DFT results

GGA-PBEsol gives neutral O in an interstitial position (O<sub>i</sub>) in rhombohedral Bi1 Sn3 Te4 (R-3m) (32-atom cell, from the pure elements) an E<sub>f</sub> of -1.54 eV.
optB88-vdW predicts that a (0001) slab of rhombohedral Ag5 Al2 (R-3m) (15.8 Å film) (remark: doubtful: it includes the strain energy of another functional's geometry) has a surface energy per unit area of 0.95 J/m².
HSE predicts that the (001) surface of SiN2 (Pa-3) (6.7 Å film) has a spectral absorptance of the suspended film at a wavelength of 589 nm of 0.000 % and a spectral absorptance of the suspended film at a wavelength of 193 nm of 3.411 %.
mBEEF predicts that a sheet of HgGaTeI (P3m1) (2 layers) (remark: doubtful) has an electron affinity of 4.02 eV.
GGA-PBEsol gives Lu at the La position (Lu<sub>La</sub>) (12-fold site) in rhombohedral La4 O1 (R-3m) (1 in 28) an a of 7.195 Å, a c of 8.841 Å, an average of the 12 shortest interatomic distances from the doping site of 3.591 Å and a ΔV<sub>atom</sub>/V<sub>atom</sub> of -0.228 %.
N12 gives the (10-10) surface of HfPd3Al2 (P-3m1) (3.8 Å film) a computed band gap of 0.00 eV.
GGA-PBEsol predicts that a (11-20) slab of rhombohedral Hf1 N2 Zn1 (R-3m) (6.6 Å film) has an electron affinity of 2.84 eV.
r²SCAN predicts that Ta2Ni3Al (P63/mmc) has an average volume per atom of 13.2 A^3/atom.